Calculated properties

With HSE06, we obtain for an N vacancy with 2 H atoms added near the interface between Si₃N₄ and the polar faces of GaN (1.4 Å deep in GaN, interface 1, Ga-face (0001) GaN/Si₃N₄) (remark: one site in one model; the passivant doesn't stay bonded at the defect; its depth differs with its charge; not checked against measurements) an E_pass (vs. H₂ molecules, EF at GaN midgap, exothermic if negative) of -0.50 eV.